{"compound": "HfSnTe4 (hafnium tin telluride)", "space_group": "Cmc2_1, No. 36", "system": "Sb_Te (site 4 of 4), 1 in every 24 substituted", "method": "HSE06+D3(BJ)", "substitution energy E_sub [eV]": 0.99}
{"compound": "Ti8C5", "space_group": "R-3m", "system": "Pt substituting for Ti (3-fold site), 1 in 16", "method": "optB88-vdW", "remark": "doubtful: it includes the strain energy of another functional's geometry", "substitution energy E_sub [eV]": 0.96}
{"compound": "β-Ga2Se3", "space_group": "Cc", "system": "Mo substituting for Ga (site 1 of 2), 1 in 12", "method": "HSE06", "substitution energy E_sub [eV]": 2.40}
{"compound": "Co-Au-Sn compound CoAuSn6", "space_group": "R-3, No. 148", "system": "Pt_Au, 1 in every 4 substituted", "method": "PBEsol", "remark": "doubtful", "substitution energy E_sub [eV]": -0.40}
{"compound": "ScIn2AlN4 (scandium indium aluminum nitride)", "space_group": "Amm2, No. 38", "system": "Mg_Sc, 1 in every 4 substituted", "method": "PBEsol", "substitution energy E_sub [eV]": 3.54}
{"compound": "CoNi7Si2Ge2", "space_group": "Pm, No. 6", "system": "Al_Si (next to 10 Ni), 1 in every 4 substituted", "method": "r2SCAN", "substitution energy E_sub [eV]": 0.02}
{"compound": "Ba5Cr5O14 (barium chromium oxide)", "space_group": "P-3m1, No. 164", "system": "S_O (2-fold site), 1 in every 14 substituted", "method": "r2SCAN", "remark": "not the ground state", "substitution energy E_sub [eV]": 2.23}
{"compound": "Zr-In-Pb compound Zr5InPb3", "space_group": "P6_3/mcm, No. 193", "system": "Zn_In, 1 in every 4 substituted", "method": "optPBE-vdW", "remark": "doubtful: it includes the strain energy of another functional's geometry", "substitution energy E_sub [eV]": -0.39}
{"compound": "Pd3NiSe6 (palladium nickel selenide)", "space_group": "R3, No. 146", "system": "Br_Se (site 1 of 2), 1 in every 24 substituted", "method": "HSE06", "substitution energy E_sub [eV]": 0.24}
{"compound": "Ga7Te10", "space_group": "R32", "system": "tellurium-site gold (site 2 of 5), 1-in-20 replacement", "method": "r2SCAN+SOC", "remark": "doubtful: it includes the strain energy of another functional's geometry", "substitution energy E_sub [eV]": 1.46}
{"compound": "Sr2HfSnO6 (strontium hafnium tin oxide)", "space_group": "I4/m, No. 87", "system": "In_Sn, 1 in every 4 substituted", "method": "PET-OMat-S (machine-learned potential)", "substitution energy E_sub [eV]": 1.83}
{"compound": "Sc-Ru-Al compound Sc8Ru2Al", "space_group": "Cm, No. 8", "system": "Zr_Sc (5-fold site), 1 in every 24 substituted", "method": "rev-vdW-DF2", "remark": "doubtful: it includes the strain energy of another functional's geometry", "substitution energy E_sub [eV]": 0.43}
{"compound": "Ag3SF2", "space_group": "C2/m, No. 12", "system": "Se_S, 1 in every 5 substituted", "method": "vdW-DF-C09", "remark": "doubtful: it includes the strain energy of another functional's geometry", "substitution energy E_sub [eV]": 0.79}
{"compound": "In2Ga2SeTe3", "space_group": "P3m1", "system": "Pb substituting for In (site 1 of 2), 1 in 8", "method": "HSE06+D3(BJ)", "remark": "doubtful: it includes the strain energy of another functional's geometry", "substitution energy E_sub [eV]": 1.19}
{"compound": "AgCu2SbTe4", "space_group": "I-42m, No. 121", "system": "I_Te, 1 in every 20 substituted", "method": "optB88-vdW", "remark": "doubtful: it includes the strain energy of another functional's geometry", "substitution energy E_sub [eV]": -0.69}
{"compound": "ZnInAlTe4", "space_group": "I-4", "system": "Zr substituting for In, 1 in 5", "method": "HSE06", "substitution energy E_sub [eV]": 0.11}